First-principles data

The point defect Sb_Sn in α-SnO (space group P4/nmm) (at the chemical potential limit most favorable to the defect) was studied in r²SCAN+rVV10 with HSE06 band edges (remark: further charges may be stable), where its formation energy for EF in the middle of the band gap equals 0.96 eV.
N-type conduction in MgSb₂Te₄ (space group R-3m) was studied in HSE06 + spin-orbit coupling, where its maximum power factor per unit relaxation time (PF/τ) at 900 K equals 99 ×10¹⁰ W/(m K² s).
Within r²SCAN, a Fe₃Nb/amorphous SiO₂ gate stack (remark: a learned potential made the glass) is found to have an ideal work of separation with unrelaxed surfaces of 1.570 J/m2.
Within r²SCAN + spin-orbit coupling, Ni₅RhCu₂ (space group Immm) is found to have a μ_orb of Rh (spins ∥ a) of 0.048 μB.